Simulation summary

According to r2SCAN+U, CrMgNaCl6 in P-31c has a formation energy of -1.81 eV/atom.
At the r2SCAN level, KLaMo2O8 in P-3m1 shows a quadrupole coupling size (La) of 73.6 MHz, a highest NQR line (La) of 15.8 MHz, a field gradient Vzz (Mo) of 0.32 ×10²¹ V/m², a field gradient's asymmetry (Mo) of 0.00, a quadrupole coupling size (Mo) of 0.169 MHz and a highest NQR line (Mo) of 0.051 MHz.
At the r2SCAN level, Zn3AuAg in Cmcm shows an absorption of a small sphere in water (400 to 700 nm) of 12 μm²/μm³ and an absorption of a small sphere in water (700 to 1350 nm) of 2.6 μm²/μm³.
At the r2SCAN level, MnMoB2 in Amm2 shows a states at the Fermi level per eV per atom of its element (Mo 4d) of 0.44, a states at the Fermi level per eV per atom of its element (Mn 3d) of 0.32 and a states at the Fermi level per eV per atom of its element (B 2p) of 0.050.
According to r2SCAN+U, NpFeSr2O6 in P21/c has an elastic constant (C46) of 1.2 GPa.
According to r2SCAN, Al2Rh3Hf in P4/mmm has a width of hyperbolic range of 0.00 eV and a mean interband ε2 from 800 to 2500 nm of 22.
At the r2SCAN level, SnNi9Ta2 in P4/mmm shows a states at the Fermi level of 0.44 per eV per atom.
According to r2SCAN+U, WMnCaSrO6 in F-43m has a mean Bader charge (Sr) of 1.66 e, a mean Bader charge (Ca) of 1.68 e, a mean Bader charge (Mn) of 1.58 e, a mean Bader charge (W) of 3.19 e and a mean Bader charge (O) of -1.35 e.
According to r2SCAN, La2Pd9Ga in Cmmm has a resistivity times mean free path along worst axis of 27.4 ×10⁻¹⁶ Ω m².
At the r2SCAN level, Y3CSe2 in Fddd shows a resistivity times mean free path along worst axis of 39.6 ×10⁻¹⁶ Ω m².
According to r2SCAN, Zn17ZrMg in R3m has a formation energy of -0.11 eV/atom.
At the r2SCAN level, ruthenium-99 Mössbauer spectra of PtRuLaGe2 in P4/nmm shows an isomer shift against Ru metal (Ru) of -0.43 mm/s, a quadrupole coupling (Ru) of 0.60 mm/s, a field gradient Vzz (Ru) of 7.70 ×10²¹ V/m² and a field gradient's asymmetry (Ru) of 0.00.
At the r2SCAN+rVV10 level, C16H17NO5 in P-1 shows a hole mass (along a) of 4.4 m_e and a hole mass (normal to the ac plane) of 28 m_e.
At the r2SCAN+rVV10 level, GaScTe3 in Pnma shows a hole mass (along b) of 0.16 m_e, a hole mass (along a) of 1.6 m_e and a hole mass (along c) of 3.7 m_e.
According to r2SCAN shifted to the HSE06 gap, Li5BiS4 in Immm has a refractive index at long wavelengths of 2.43, an electronic permittivity of 5.93, a refractive index at 589 nm of 2.63, a birefringence at long wavelengths of 0.062, a birefringence at 589 nm of 0.101 and an onset of direct absorption at 1 per μm of 2.71 eV.
According to r2SCAN, Sc5Si3 in P63/mcm has a permittivity at 633 nm (ε1) of 4.4 and a permittivity at 633 nm (ε2) of 20.